Calculated properties

bare Ru(0001), tetrakis(dimethylamido)hafnium adsorbed on a full inhibitor layer of benzotriazole (bound by benzotriazole → C6H5N3*; 1.9 per nm²), less one molecule per cell,, 1.57 nm² cell, gas at 10 Pa | transition-state theory on optB88-vdW//r2SCAN+rVV10 (remark: not checked against measurements; with estimated vibrations) | log10 of the equilibrium fractional coverage by the intact molecule, ignoring reactions (250 °C): 0.0
pristine W(110), MoF6 adsorbed on a full inhibitor layer of butanethiol (bound by BuSH → C4H9* + S* + ½ H2; 2.7 per nm²), less one molecule per cell,, 1.48 nm² periodic slab, gas held at 10 Pa | transition-state theory on r2SCAN+rVV10 (remark: not checked against measurements; with estimated vibrations) | log10 of the equilibrium fractional coverage by the intact molecule, ignoring reactions (400 °C): 0.0
amorphous SiO$_2$ surface with an OH density of 4.1 nm⁻², MoO2Cl2 adsorbed on a full inhibitor layer of butanoic acid (bound by nPrCOOH + OH* → C4H7O2* + H2O; 3.4 per nm²), less one molecule per cell,, 1.45 nm² periodic slab, gas held at 10 Pa | transition-state theory on r2SCAN+rVV10 (remark: not checked against measurements; one patch of a glass that a learned potential made; the slab has a lower form; with estimated vibrations) | log10 of the equilibrium fractional coverage by the intact molecule, ignoring reactions (400 °C): -8.2
amorphous Si3N4 with 4.3 NH2 and 4.3 NH per nm², tricarbonyl(trimethylenemethane)ruthenium adsorbed on a full inhibitor layer of trichloro(propyl)silane (bound by Si(nPr)Cl3 + H* → SiC3H7Cl2* + HCl; 2.6 per nm²), less one molecule per cell,, 1.16 nm² cell, gas at 10 Pa | transition-state theory on ωB97M-V//r2SCAN+rVV10 (remark: not checked against measurements; one patch of a glass that a learned potential made; the slab has a lower form; with estimated vibrations) | log10 of the equilibrium fractional coverage by the intact molecule, ignoring reactions (250 °C): -9.0
amorphous Al$_2$O$_3$ surface with an OH density of 7.2 nm⁻², BCl3 adsorbed, 1.11 nm² periodic slab, gas held at 10 Pa | transition-state theory on optB88-vdW//r2SCAN+rVV10 (remark: not checked against measurements; includes a surface proton's move; one patch of a glass that a learned potential made; the slab has a lower form) | log10 of the equilibrium fractional coverage by the intact molecule, ignoring reactions (250 °C): 0.0
amorphous HfO2 with 6.7 OH per nm², tetrakis(dimethylamido)hafnium adsorbed on a full inhibitor layer of butanethiol (bound by BuSH + OH* → C4H9S* + H2O; 3.3 per nm²), 1.19 nm² cell, gas at 10 Pa | transition-state theory on r2SCAN+rVV10 (remark: not checked against measurements; one patch of a glass that a learned potential made; with estimated vibrations) | log10 of the equilibrium fractional coverage by the intact molecule, ignoring reactions (250 °C): -7.9
hydroxylated monoclinic ZrO2(-111), with 4.5 bridging OH per nm², MoO2Cl2 adsorbed on a full inhibitor layer of acetic acid (bound by AcOH + OH* → C2H3O2* + H2O; 4.5 per nm²), 1.33 nm² cell, gas at 10 Pa | transition-state theory on rev-vdW-DF2//r2SCAN+rVV10 (remark: not checked against measurements; with estimated vibrations) | log10 of the equilibrium fractional coverage by the intact molecule, ignoring reactions (400 °C): -4.9
pristine Mo(110), MoCl5 adsorbed on a full inhibitor layer of acetylacetone (enol) (bound by Hacac → C5H7O2* + ½ H2; 3.3 per nm²), 1.54 nm² periodic slab, gas held at 10 Pa | transition-state theory on optB88-vdW//r2SCAN+rVV10 (remark: not checked against measurements; each molecule is taken to wait as the bound ion; the adsorbed precursor is ionized, so this holds only at about one per cell; with estimated vibrations) | log10 of the equilibrium fractional coverage by the intact molecule, ignoring reactions (400 °C): -1.1
pristine Cu(111), (cyclopentadienyl)tris(dimethylamido)hafnium adsorbed on a full inhibitor layer of pyrrole (bound by pyrrole → C4H4N* + ½ H2; 4.0 per nm²), less one molecule per cell,, 1.48 nm² periodic slab, gas held at 10 Pa | transition-state theory on r2SCAN+rVV10 (remark: not checked against measurements; with estimated vibrations) | log10 of the equilibrium fractional coverage by the intact molecule, ignoring reactions (250 °C): -4.8